With r2SCAN meta-GGA, we obtain for a Ga atom (bonded to 5 O; 2.97 Å from the defect) at interstitial H (charge -1; as H on metal; nearest metals Ga at 1.5 Å, Ga at 2.9 Å, Ga at 2.9 Å, Ga at 3.0 Å and Ga at 3.0 Å) in am-Ga2O3 (remark: such values missed their lab check; a learned potential made the glass; usually not the lowest form at this charge; includes a lasting rearrangement of the glass) a C_Q (e²qQ/h) of ⁷¹Ga of 17.3 MHz and an electric field gradient asymmetry parameter of 0.66.

Calculations on a Ga atom (bonded to 4 O at 1.81 to 1.90 Å) in amorphous In-Ga-O with In:Ga = 1:5 (non-defective cell, melt-quench realization 2) with LAK on r²SCAN geometries (remark: such values missed their lab check; a learned potential made the glass) yield a C_Q (e²qQ/h) of ⁷¹Ga of 10.8 MHz.

With LAK on r²SCAN geometries, we obtain for a Ga atom (bonded to 4 O at 1.81 to 1.87 Å) (the lower in coupling of 2 such) in am-InGaZnO4 (non-defective cell, melt-quench realization 5) (remark: such values missed their lab check; a learned potential made the glass) a C_Q (e²qQ/h) of ⁷¹Ga of 15.1 MHz.

With LAK on r²SCAN geometries, we obtain for a Ga atom (bonded to 4 O at 1.83 to 1.87 Å) (the lower in coupling of 2 such) in amorphous Ga-Zn-O with Ga:Zn = 1:1 (non-defective cell, melt-quench realization 1) (remark: such values missed their lab check; a learned potential made the glass) a C_Q (e²qQ/h) of ⁷¹Ga of -14.0 MHz.

With LAK on r²SCAN geometries, we obtain for a Ga atom (bonded to 4 O; 2.37 Å from the defect) at interstitial H (charge -1; as a hydroxyl; nearest metals Ga at 2.4 Å, Zn at 2.5 Å, In at 2.6 Å, Zn at 2.7 Å and Ga at 3.1 Å) in amorphous indium gallium zinc oxide with an atomic ratio of In:Ga:Zn = 2:1:1 (remark: such values missed their lab check; a learned potential made the glass; metals trap two of the electrons, and in HSE06 such forms are almost never as stable as charge +1; includes a lasting rearrangement of the glass) a C_Q (e²qQ/h) of ⁷¹Ga of -15.3 MHz.

With HSE06 on r²SCAN geometries, we obtain for a Ga atom (bonded to 4 O; 2.41 Å from the defect) at an O vacancy holding one H (charge +1; as H on metal; the missing O was bonded to 3 Ga; nearest metals Ga at 1.9 Å, Ga at 2.4 Å, Ga at 2.6 Å, Ga at 3.0 Å and Zn at 3.3 Å) in amorphous Ga-Zn-O with Ga:Zn = 2:1 (remark: such values missed their lab check; a learned potential made the glass; includes a lasting rearrangement of the glass) a C_Q (e²qQ/h) of ⁷¹Ga of 28.4 MHz.

With LAK on r²SCAN geometries, we obtain for a Ga atom (bonded to 5 O and 1 H; to 5 O without the defect; 1.96 Å from the defect) at an O vacancy holding two H (charge 0; as two H on metals; the missing O was bonded to 1 Ga and 3 Zn; nearest metals Zn at 1.7 Å, Zn at 1.9 Å, Zn at 1.9 Å, Ga at 2.4 Å and In at 3.5 Å) in amorphous indium gallium zinc oxide with an atomic ratio of In:Ga:Zn = 1:2:1 (remark: such values missed their lab check; a learned potential made the glass; includes a lasting rearrangement of the glass) a C_Q (e²qQ/h) of ⁷¹Ga of 23.1 MHz.

With LAK on r²SCAN geometries, we obtain for a Ga atom (bonded to 4 O; 3.60 Å from the defect) at interstitial H (charge -1; as H on metal; nearest metals In at 1.7 Å, In at 2.0 Å, Ga at 3.2 Å, Ga at 3.5 Å and In at 3.5 Å) in amorphous In-Ga oxide (In:Ga = 1:1) (remark: such values missed their lab check; a learned potential made the glass; usually not the lowest form at this charge; includes a lasting rearrangement of the glass) a C_Q (e²qQ/h) of ⁷¹Ga of 20.2 MHz.